pristine In₀.₅Ga₀.₅As (110) facet, I atom (bonded to In of the surface) of reacted SiH2I2 (split into H2ISi (on As) and I (on In)), 0.69 nm⁻² coverage by r²SCAN on r²SCAN+rVV10 geometries (remark: the alloy is an ordered stand-in; other products may be lower) -> net Bader charge of the iodine atom in the ground state -0.49 e, Bader charge of I with the core hole (hole charge included) 0.12 e, adsorbate Bader electron gain in the core-hole state (overstates charge transfer) 0.34
amorphous indium gallium zinc oxide with an atomic ratio of In:Ga:Zn = 3:2:1, O atom (bonded to 3 In and 1 Ga at 1.92 to 2.37 Å), undefected host, quenched structure no. 3 by r²SCAN with semicore states (remark: such values missed their lab check; a learned potential made the glass; the sign means little, as η is near 1) -> ¹⁷O quadrupole coupling C_Q (eQV_zz/h) -1.93 MHz
hexagonal lanthanum sesquioxide (P3̄m1), Sr–H defect pair (Sr(La)–Hᵢ), charge 0, C1 symmetry, local vibrational mode: the 3rd highest of 3, a bend or wag of H across its bond to O by PBEsol at r²SCAN's lattice (remark: may lie within the host's longitudinal optical band) -> harmonic frequency 641 cm-1
amorphous In-Ga oxide (In:Ga = 2:1), O atom (bonded to 3 In and 1 Ga; 3.05 Å from the defect) at an O vacancy (charge 0; the missing O was bonded to 2 In and 2 Ga; nearest metals Ga at 1.6 Å, In at 2.1 Å, Ga at 2.2 Å, In at 2.4 Å and Ga at 3.4 Å) by DFT-r2SCAN (remark: not checked against measurements; a learned potential made the glass; the structure isn't a minimum in HSE06; with the core hole its sign may differ) -> O 1s binding energy shift in the initial-state approximation, relative to the O mean in the pristine film -0.04 eV, initial-state O 1s core-level shift (CLS) from the same atom's binding energy in the pristine structure -0.07 eV
amorphous InGaZnO₄ containing an F_i defect, mean value over the sites by HSE06 (relaxed in HSE06) + transition-state theory with r²SCAN prefactors (remark: a learned potential made the glass; not checked against measurements; a lower hop is often missed; one hop doesn't show how mobile it is) -> log10 of the lowest-barrier F jump rate, s⁻¹, charge state -1, T = 100 °C -1.8, log10 of the lowest-barrier F jump rate, s⁻¹, charge state -1, T = 250 °C 2.3, log10 of the lowest-barrier F jump rate, s⁻¹, charge state -1, T = 400 °C 4.6
tantalum heminitride (P3̄1m), interstitial He, helium pressure of 1 bar, provided no compound is formed by PBEsol on rescaled r²SCAN geometries (remark: not checked against measurements) -> log10 of the helium solubility (atoms per host atom) at 100 °C -69.2, log10 of the helium solubility (atoms per host atom) at 400 °C -41.1, log10 of the helium solubility (atoms per host atom) at 800 °C -28.1
indium monophosphide (F4̄3m), Be interstitial at the In-core 90° Shockley partial dislocation, Burgers vector 1/6⟨112⟩, line along ⟨110⟩, glide plane (111), core structure: glide set, with the double-period reconstruction, one defect per 16.7 Å of line by HSE06 on r²SCAN geometries (remark: the same calculation in r2SCAN missed its lab check in Si; the clean core has a lower form, which was corrected for; the core shifts or is rebuilt, so it depends on the defects' spacing; includes the potential of a charged line, which depends on the cell) -> segregation energy to the dislocation for charge state +2, sign chosen so that positive means attraction 1.55 eV
gas-phase abstraction Rh(EtCp)(cod) + CH3 → Rh(cyclo[C(CHCH3)CHCHCHCH])(cod) + CH4, cod: 1,5-cyclooctadiene by ωB97M-V//ωB97X-D3(BJ) (remark: this method missed its lab check on activation energies) -> activation enthalpy at 298 K relative to the separated reactants on the doublet surface 38.8 kJ mol⁻¹